Simulation summary

Q: What does BLYP give for a (110)-oriented cubic ordered Mg0.5Zn0.5Sc surface (Fm-3m) (4.8 Å thin film) (remark: doubtful: it includes the strain energy of another functional's geometry)?
A: The E_surf is 0.88 J/m².

Q: What does PET-OMAD-S (machine-learned potential) give for a (100)-oriented orthorhombic TiTaMo4 surface (Cmmm) (8.9 Å thin film)?
A: The E_surf is 2.79 J/m².

Q: What does DFT-LDA give for a (110)-oriented monoclinic LaTl5Te4 surface (C2/m) (8.9 Å thin film) (remark: doubtful: it includes the strain energy of another functional's geometry)?
A: The E_surf is 0.38 J/m².

Q: What does HSE06 hybrid DFT give for a (101)-oriented tetragonal Sr3Ga2O6 surface (I4/mmm) (11.3 Å thin film)?
A: The E_surf is 0.81 J/m².

Task: estimate the vdW-DF result for the (11-20) surface of Hf2InC (R3m) (4.9 Å film) (remark: doubtful: it includes the strain energy of another functional's geometry).
Answer: E_surf 2.05 J/m²

Task: estimate the DFT (PBEsol) result for the (10-10) surface of Mg3Y2Au4 (P-3m1) (16.4 Å film) (remark: doubtful: the cells may differ in a second way, such as a distortion that only some of them made, so their differences needn't come from the stated change).
Answer: E_surf 1.12 J/m²

Q: What does DFT (PBEsol) give for a (101)-oriented tetragonal Ca3Mg4 surface (I4/mmm) (11.1 Å thin film)?
A: The E_surf is 0.73 J/m².

Task: estimate the PET-OMat-S (machine-learned potential) result for a (100)-oriented tetragonal Nb2Fe surface (I4/mcm) (9.0 Å thin film).
Answer: E_surf 2.32 J/m²

Q: What does HSEsol give for a (10-10)-oriented hexagonal SrMgAl4 surface (P6/mmm) (4.0 Å thin film) (remark: doubtful: it includes the strain energy of another functional's geometry)?
A: The E_surf is 1.06 J/m².

Task: estimate the EAM (force field) result for the (311) surface of Ni (Fm-3m) (11.5 Å film).
Answer: E_surf 1.97 J/m²
Experiment gives Ni (Fm-3m) a mean surface energy of 2.28 J/m² (crystal-vapor).

Q: What does HSE06 hybrid DFT give for the (100) surface of CsGaP (Immm) (7.7 Å film) (remark: doubtful: it includes the strain energy of another functional's geometry)?
A: The E_surf is 0.62 J/m².

Q: What does r2SCAN meta-GGA give for the (10-10) surface of Y2ZrN3 (P-3m1) (11.6 Å film)?
A: The E_surf is 2.34 J/m².

Task: estimate the r2SCAN meta-GGA result for a (100)-oriented orthorhombic Ti5Te surface (Cmmm) (6.0 Å thin film).
Answer: E_surf 1.52 J/m²

Task: estimate the PET-MAD-S 1.6 (machine-learned potential) result for a (10-11)-oriented rhombohedral Ag2Al3 surface (R-3m) (7.6 Å thin film).
Answer: E_surf 1.09 J/m²

Task: estimate the PET-OMat-S (machine-learned potential) result for a (101)-oriented tetragonal Sc5Pd4Au surface (P4/mmm) (12.8 Å thin film).
Answer: E_surf 1.40 J/m²

Task: estimate the DFT (PBEsol) result for a (0001)-oriented rhombohedral Ta2Co3Au2 surface (R-3m) (13.3 Å thin film).
Answer: E_surf 1.46 J/m²

Task: estimate the DFT (PBEsol) result for a (010)-oriented monoclinic ZrVS4 surface (Pc) (12.0 Å thin film).
Answer: E_surf 0.93 J/m²

Q: What does DFT (PBEsol) give for the (100) surface of CoAg3Cu2 (C2/m) (12.3 Å film)?
A: The E_surf is 1.40 J/m².

Q: What does r2SCAN meta-GGA give for a (11-20)-oriented rhombohedral CoNiSn4 surface (R-3m) (4.3 Å thin film)?
A: The E_surf is 0.89 J/m².

Task: estimate the HSE06 hybrid DFT result for the (0001) surface of ScIr2Ga4 (R-3m) (13.8 Å film) (remark: doubtful: it includes the strain energy of another functional's geometry).
Answer: E_surf 1.47 J/m²

Task: estimate the HSE06 hybrid DFT result for the (100) surface of InGa2As2Sb (Imm2) (8.4 Å film) (remark: doubtful: it includes the strain energy of another functional's geometry).
Answer: E_surf 0.49 J/m²

Q: What does r2SCAN+SOC give for a (110)-oriented tetragonal Ir5Pt surface (P4/mmm) (3.8 Å thin film)?
A: The E_surf is 2.85 J/m².

Task: estimate the r2SCAN meta-GGA result for the (010) surface of Zr5NbC6 (C2/m) (4.9 Å film).
Answer: E_surf 3.46 J/m²

Q: What does BEEF-vdW give for the (11-20) facet of rhombohedral discandium carbide (Sc2C) (R-3m) (13.2 Å thin film) (remark: doubtful: it includes the strain energy of another functional's geometry)?
A: The E_surf is 1.72 J/m².

Q: What does HSE06 hybrid DFT give for the (100) surface of RuCoNi (C2/m) (15.7 Å film) (remark: doubtful: it includes the strain energy of another functional's geometry)?
A: The E_surf is 1.84 J/m².

Q: What does HSE06 hybrid DFT give for a (100)-oriented orthorhombic Ca2Pd2Cu surface (Immm) (6.4 Å thin film) (remark: doubtful: it includes the strain energy of another functional's geometry)?
A: The E_surf is 0.98 J/m².

Task: estimate the BEEF-vdW result for a (100)-oriented orthorhombic ScZr2Co surface (Pnma) (15.4 Å thin film) (remark: doubtful: it includes the strain energy of another functional's geometry).
Answer: E_surf 1.79 J/m²

Q: What does EAM (force field) give for a (110)-oriented D03 Ta3W surface (4.6 Å thin film)?
A: The E_surf is 2.09 J/m².

Q: What does PET-OMat-S (machine-learned potential) give for a (100)-oriented tetragonal BaPdTe surface (I41md) (9.2 Å thin film)?
A: The E_surf is 0.61 J/m².

Q: What does DFT-LDA give for a (010)-oriented orthorhombic PtAg surface (Pmmn) (11.8 Å thin film) (remark: doubtful: it includes the strain energy of another functional's geometry)?
A: The E_surf is 1.44 J/m².

Q: What does r2SCAN meta-GGA give for a (110)-oriented half-Heusler HfRuSb surface (8.8 Å thin film)?
A: The E_surf is 1.56 J/m².

Q: What does r2SCAN meta-GGA give for a (10-11)-oriented rhombohedral Li2SrAg2P2 surface (R-3m) (7.4 Å thin film)?
A: The E_surf is 1.05 J/m².